Simulation summary

| compound | symmetry | theory | remark | net magnetic moment μ [μB per atom] |
|---|---|---|---|---|
| TlCa2AsTe4 | Cm | r2SCAN+rVV10 | - | 0.00 |
| TlVO2F2 | P21 | r²SCAN | - | 0.00 |
| LiMgZn3P3 | Cm | r²SCAN | - | 0.00 |
| Ti3IrN | I4/mcm | GGA-PBE | - | 0.00 |
| AgAuSe | Fmmm | HSE | - | 0.00 |
| BaRu2Ga2 | Fddd | GGA-PBEsol | - | 0.00 |
| TlScOF2 | P4/mmm | r²SCAN | - | 0.00 |
| LaNi5Sb3 | Pmm2 | r²SCAN | - | 0.00 |
| RbNa(BF4)F | P3m1 | GGA-PBEsol | - | 0.00 |
| Ti3NbGa2 | P-3m1 | r²SCAN | - | 0.07 |
| LiTaOF4 | Imm2 | PBE0 | - | 0.00 |
| NaTlBi2 | Fm-3m | r2SCAN+rVV10 | - | 0.00 |
| NaAuIn2 | Cmcm | r²SCAN | - | 0.00 |
| Zr2Ag2Al | I4/mmm | r²SCAN | - | 0.00 |
| K3TbCl6 | R3 | r²SCAN | 4f moments left out | 0.00 |
| Cs2SrCdBr6 | P2_1/c | r2SCAN+rVV10 | - | 0.00 |